Within DFT (r2SCAN), LaAg₂As₂ (I4/mmm, tetragonal) is found to have an absorption of a small sphere in water (400 to 700 nm) of 13 μm²/μm³ and an absorption of a small sphere in water (700 to 1350 nm) of 6.4 μm²/μm³.
Within DFT (r2SCAN), YMgPd₅Si₂ (P4/mmm, tetragonal) is found to have an absorption of a small sphere in water (400 to 700 nm) of 15 μm²/μm³ and an absorption of a small sphere in water (700 to 1350 nm) of 4.1 μm²/μm³.
Within DFT (r2SCAN), TiNbMn4 (R3m) is found to have an absorption of a small sphere in water (400 to 700 nm) of 11 μm²/μm³ and an absorption of a small sphere in water (700 to 1350 nm) of 3.6 μm²/μm³.
Pd₈Cu₂Sb (C2/m, monoclinic) was studied in DFT (r2SCAN), where its absorption of a small sphere in water (400 to 700 nm) equals 18 μm²/μm³ and its absorption of a small sphere in water (700 to 1350 nm) equals 4.2 μm²/μm³.
Within DFT (r2SCAN), Ca3AuIn2 (P4/mmm) is found to have an absorption of a small sphere in water (400 to 700 nm) of 32 μm²/μm³ and an absorption of a small sphere in water (700 to 1350 nm) of 4.9 μm²/μm³.
Within DFT (r2SCAN), RhBi₂ (P2₁/c, monoclinic) is found to have an absorption of a small sphere in water (400 to 700 nm) of 9.0 μm²/μm³ and an absorption of a small sphere in water (700 to 1350 nm) of 3.6 μm²/μm³.
Within DFT (r2SCAN), VNi₂PdPt (P2₁/m, monoclinic) is found to have an absorption of a small sphere in water (400 to 700 nm) of 9.3 μm²/μm³ and an absorption of a small sphere in water (700 to 1350 nm) of 2.8 μm²/μm³.
LaScPd₂Zn₂ (P-3m1, trigonal) was studied in DFT (r2SCAN), where its absorption of a small sphere in water (400 to 700 nm) equals 24 μm²/μm³ and its absorption of a small sphere in water (700 to 1350 nm) equals 4.8 μm²/μm³.
Within r²SCAN+rVV10, ZrInBi₂ (P4/mmm, tetragonal) is found to have an absorption of a small sphere in water (400 to 700 nm) of 16 μm²/μm³ and an absorption of a small sphere in water (700 to 1350 nm) of 3.9 μm²/μm³.
PdPtAl (Pnma, orthorhombic) was studied in DFT (r2SCAN), where its absorption of a small sphere in water (400 to 700 nm) equals 18 μm²/μm³ and its absorption of a small sphere in water (700 to 1350 nm) equals 4.9 μm²/μm³.
Ti₂Ni₂SnSb (I-42d, tetragonal) was studied in DFT (r2SCAN), where its absorption of a small sphere in water (400 to 700 nm) equals 9.5 μm²/μm³ and its absorption of a small sphere in water (700 to 1350 nm) equals 1.5 μm²/μm³.
Within DFT (r2SCAN), Ti₄RuIr₃ (Fmmm, orthorhombic) is found to have an absorption of a small sphere in water (400 to 700 nm) of 7.9 μm²/μm³ and an absorption of a small sphere in water (700 to 1350 nm) of 5.1 μm²/μm³.
Within DFT (r2SCAN), Mg₅Cu (C2/m, monoclinic) is found to have an absorption of a small sphere in water (400 to 700 nm) of 6.0 μm²/μm³ and an absorption of a small sphere in water (700 to 1350 nm) of 1.6 μm²/μm³.
ZrPd4Zn2In (P4/mmm) was studied in DFT (r2SCAN), where its absorption of a small sphere in water (400 to 700 nm) equals 14 μm²/μm³ and its absorption of a small sphere in water (700 to 1350 nm) equals 8.1 μm²/μm³.
ZrCu₂P₂ (Cmcm, orthorhombic) was studied in DFT (r2SCAN), where its absorption of a small sphere in water (400 to 700 nm) equals 13 μm²/μm³ and its absorption of a small sphere in water (700 to 1350 nm) equals 4.5 μm²/μm³.
Within DFT (r2SCAN), Y₃Pd₄Al₂ (C2/m, monoclinic) is found to have an absorption of a small sphere in water (400 to 700 nm) of 29 μm²/μm³ and an absorption of a small sphere in water (700 to 1350 nm) of 5.4 μm²/μm³.